Simulation summary

1. SrMnPuO6 (P-31c): r2SCAN+U total magnetic moment per atom 0.6 μB per atom